First-principles data

Crystal & Case & Functional & Remark & Core-level Co 2p3/2 binding energy (from the Fermi level, calibrated to one measured line) [eV] \\
\hline
bare Co(0001) slab & surface Co atom (bonded to 9 Co, and to Cl and Al of the adsorbate; level with the adsorbate-free surface's top heavy atom) beside intact adsorbed AlMe2Cl, coverage 1.19 per nm² & RPBE ΔSCF on r2SCAN+rVV10 geometries & its lab check passed, but had no case like this; partly dissociated, with a bond stretched by over 18%; its calibration, in a metal, may not carry over; at best metastable, as a reacted form is lower; about the mean of a spin-split line & 778.15 \\